Simulation summary

cubic La2O3, Si(La) defect, on the 24d site with 6 O neighbours at a mean 2.45 Å by DD-RSH-CAM (remark: this charge state isn't settled) → distance from the Si atom to its nearest neighbour, O (charge +1) 1.66 Å, displacement of the Si atom from the lattice site (charge +1) 0.39 Å, distance from the Si atom to its nearest neighbour, O (charge -1) 1.72 Å, displacement of the Si atom from the lattice site (charge -1) 0.82 Å
baddeleyite (ZrO2), Si(Zr) defect by HSE06 (remark: this charge state isn't settled) → distance from the Si atom to its nearest neighbour, O (charge -1) 1.66 Å, displacement of the Si atom from the lattice site (charge -1) 0.64 Å, distance from the Si atom to its nearest neighbour, O (charge -2) 1.76 Å, displacement of the Si atom from the lattice site (charge -2) 0.51 Å
β-Ga2O3 in C2/m, interstitial Si by HSE06 (remark: this charge state isn't settled) → distance from the Si atom to its nearest neighbour, O (charge +4) 1.62 Å, distance from the Si atom to its nearest neighbour, O (charge +2) 1.68 Å
tetragonal TiBaO3 in #99, Si(O) defect, on the 1b site with 2 Ti neighbours at a mean 2.05 Å by HSE06 (remark: the perfect host is probably unstable at 0 K) → distance from the Si atom to its nearest neighbour, O (charge +4) 1.63 Å, displacement of the Si atom from the lattice site (charge +4) 1.49 Å, distance from the Si atom to its nearest neighbour, O (charge +2) 1.70 Å, displacement of the Si atom from the lattice site (charge +2) 1.09 Å
cubic Dy2O3 in #206, Si(O) defect by r²SCAN (remark: this charge state isn't settled) → distance from the Si atom to its nearest neighbour, O (charge +3) 1.69 Å, displacement of the Si atom from the lattice site (charge +3) 2.43 Å, distance from the Si atom to its nearest neighbour, O (charge 0) 1.82 Å, displacement of the Si atom from the lattice site (charge 0) 1.44 Å, distance from the Si atom to its nearest neighbour, Dy (charge -2) 2.52 Å, displacement of the Si atom from the lattice site (charge -2) 0.85 Å
trigonal YOF, Si(Y) defect by HSE06 (remark: this charge state isn't settled) → distance from the Si atom to its nearest neighbour, O (charge +1) 1.65 Å, displacement of the Si atom from the lattice site (charge +1) 0.83 Å, distance from the Si atom to its nearest neighbour, O (charge -1) 1.74 Å, displacement of the Si atom from the lattice site (charge -1) 0.46 Å
bixbyite Sc2O3, Si(Sc) defect, on the 24d site with 6 O neighbours at a mean 2.12 Å by DD-RSH-CAM → distance from the Si atom to its nearest neighbour, O (charge +1) 1.67 Å, displacement of the Si atom from the lattice site (charge +1) 0.30 Å, distance from the Si atom to its nearest neighbour, O (charge -1) 1.66 Å, displacement of the Si atom from the lattice site (charge -1) 1.28 Å
cubic Y2O3, Si(O) defect by HSE06 (remark: this charge state isn't settled) → distance from the Si atom to its nearest neighbour, O (charge +6) 1.62 Å, displacement of the Si atom from the lattice site (charge +6) 2.36 Å, distance from the Si atom to its nearest neighbour, O (charge +5) 1.62 Å, displacement of the Si atom from the lattice site (charge +5) 2.41 Å, distance from the Si atom to its nearest neighbour, O (charge +4) 1.68 Å, displacement of the Si atom from the lattice site (charge +4) 2.35 Å